According to a mean-field microkinetic model on rev-vdW-DF2 (worse than guessing on published processes), the Cu(acac)2/purge/CH₃CH₂I/purge/H₂/purge recipe for thermal ALD of Cu on Cu(111) (doses: 10 Pa for 2 s then 100 Pa for 10 s then 100 Pa for 10 s, with 5 s purges, acac: acetylacetonate) (remark: this model missed its lab check; the precursor already loosens a ligand as it lands; the model has no sink for the precursor's carbon, so any that stays limits growth; by-products leave only because the model's crowding weakens their binding; self-limited growth) has a net Cu growth per cycle at 100 °C of 1.3 atoms/nm², a net Cu growth per cycle at 300 °C of 4.8 atoms/nm² and a net Cu growth per cycle at 400 °C of 5.7 atoms/nm².